Compound & Space group & System & Theory & Frequency of the lowest Γ-point optical mode (negative values denote imaginary frequencies) [cm-1] \\
\hline
2H-MoTe$_{2}$ & P6$_{3}$/mmc, No. 194 & at 0.5 GPa & r2SCAN+rVV10 & 25.56 \\
GaAlAsSb & R3m & +1.6% biaxial strain in the (0001) plane & PET-OMAD-S (machine-learned potential) & 55.01 \\